Task: estimate the SevenNet-l3i5 (machine-learned potential) result for CaSn2 [P21/m].
Answer: volume 29 Å³/atom

Q: What does N12 give for Cs<sub>3</sub>OI [Pm-3m] (remark: without LO-TO splitting)?
A: The top optical phonon is 87 cm-1.

Q: What does HSE06 give for In<sub>3</sub>GaAl<sub>2</sub>N<sub>6</sub> [P3m1] ((0001) plane strained biaxially by -2.4%)?
A: The strain normal to the (0001) plane is 1.385 %.

Q: What does HSE06 give for IrCo2AlGa2 [I4mm] (remark: doubtful)?
A: The volume is 13 Å³/atom.

Q: What does r²SCAN+rVV10 give for GeSSe [P-3m1]?
A: The lowest optical phonon at the zone centre (negative if imaginary) is 26.31 cm⁻¹.

Task: estimate the MACE-MPA-0+D3(BJ) (machine-learned potential) result for BeCdZn4S2TeSe3 [P1].
Answer: energy of formation -0.7 eV/atom

Task: estimate the PBEsol+DMFT result for Fe<sub>4</sub>AsP [Imma] (remark: not the ground state).
Answer: largest lasting moment of a d shell in the paramagnet 1.186 μB, largest instantaneous moment of a d shell 2.044 μB and mass enhancement of the quasiparticles 2.320

Q: What does r2SCAN give for Ti<sub>2</sub>S [P6<sub>3</sub>/mmc] (fixed Ti<sub>2</sub>Se cell) (remark: without LO-TO splitting)?
A: The top optical phonon is 291 cm-1.

Task: estimate the PBEsol result for Ba<sub>2</sub>TlTaO<sub>6</sub> [Fm-3m] (+1.6% strain applied along the [001] axis).
Answer: energy relative to the unstrained cell 2.003 meV/atom and uniaxial stress, positive in tension 2.661 GPa

Q: What does HISS give for FeGa [P6/mmm] (remark: doubtful; without LO-TO splitting)?
A: The top optical phonon is 314 cm-1.

Q: What does HSE06 give for HfPdGe<sub>2</sub> [P4/mmm]?
A: The elastic constant C44 is 24.42 GPa.

Q: What does HSE06 give for BaYTe2 [R-3m] (remark: doubtful: it includes the strain energy of another functional's geometry)?
A: The energy of formation is -1.8 eV/atom.

Task: estimate the LDA result for Hg3ZnSe4 [I-42m].
Answer: shear modulus (Hill average) 18.01 GPa, Young's modulus (Hill average) 49.14 GPa, elastic constant C11 73.90 GPa, elastic constant C12 53.67 GPa, elastic constant C13 53.62 GPa and elastic constant C33 73.45 GPa

Task: estimate the LDA result for NiAlGe [F-43m] (+2.4% strain applied along the [110] axis).
Answer: density of states within about 0.2 eV of the Fermi level 0.334 states/eV per atom, mean Fermi velocity 8.902 10⁵ m/s, energy relative to the unstrained cell 4.204 meV/atom and uniaxial stress, positive in tension 4.020 GPa

Task: estimate the r²SCAN+D3(BJ) result for V<sub>8</sub>Te<sub>3</sub>Se [I4mm].
Answer: volume 17 Å³/atom

Q: What does r²SCAN+D4 give for BaLaCu<sub>4</sub> [P6/mmm] (fixed BaLaZn<sub>4</sub> cell)?
A: The density of states within about 0.2 eV of the Fermi level is 0.547 states/eV per atom.